a-InZnO (In:Zn = 2:1), In atom (bonded to 5 O; 2.42 Å from the defect) at interstitial H (charge -1; as a hydroxyl; nearest metals Zn at 2.2 Å, In at 2.3 Å, In at 2.4 Å, In at 2.6 Å and Zn at 2.7 Å)
functional: r2SCAN
remark: such values missed their lab check, which had only other elements; a learned potential made the glass; it may ionize in a larger cell; metals trap two of the electrons, and in HSE06 such forms are almost never as stable as charge +1; includes a lasting rearrangement of the glass
quadrupole coupling C_Q of ¹¹⁵In: 228 MHz
field-gradient asymmetry η: 0.55

a-InZnO (In:Zn = 5:1), In atom (bonded to 6 O at 2.08 to 2.33 Å), defect-free, melt-quenched sample 4
functional: HSE06 on r2SCAN geometries
remark: such values missed their lab check, which had only other elements; a learned potential made the glass; the sign means little, as η is near 1
quadrupole coupling C_Q of ¹¹⁵In: -252 MHz

a-InGaO (In:Ga = 2:1), In atom (bonded to 6 O at 2.06 to 2.30 Å), defect-free, melt-quenched sample 3
functional: HSE06 on r2SCAN geometries
remark: such values missed their lab check, which had only other elements; a learned potential made the glass
quadrupole coupling C_Q of ¹¹⁵In: -99 MHz